Simulation summary

At the hybrid DFT (HSE06) level, a substitutional Pt impurity in Ge-I (ground-state configuration in each charge state) (remark: the spin is unsure; a charge isn't stable at this strain) shows an Ev-referenced +1/0 charge-state transition energy at -2% biaxial strain in the (001) plane, most favourable orientation of -0.163 eV, an Ev-referenced +1/0 charge-state transition energy at +2% biaxial strain in the (001) plane, most favourable orientation of -0.125 eV and a Fermi level above EV at which the stable charge state changes between +1 and 0, for the lowest-energy defect orientation at -1% strain under uniaxial stress along [110] of -0.013 eV.